| crystal | symmetry | method | result |
|---|---|---|---|
| Sc₂TiIr₃ | Cmmm | r²SCAN | imaginary part of the interband dielectric function at 3 eV 15; imaginary part of the interband dielectric function at 5 eV 15 |
| SrIn₆ | P4/nbm | r²SCAN | imaginary part of the interband dielectric function at 3 eV 13; imaginary part of the interband dielectric function at 5 eV 2.8 |
| HfPd₅ | C2/m | r²SCAN | imaginary part of the interband dielectric function at 3 eV 18; imaginary part of the interband dielectric function at 5 eV 8.5 |
| Sc₅Al₂Bi | I4/mcm | r²SCAN | imaginary part of the interband dielectric function at 0.5 eV 55; imaginary part of the interband dielectric function at 0.75 eV 34; imaginary part of the interband dielectric function at 1 eV 37; imaginary part of the interband dielectric function at 1.25 eV 35; imaginary part of the interband dielectric function at 1.5 eV 23; imaginary part of the interband dielectric function at 2 eV 14 |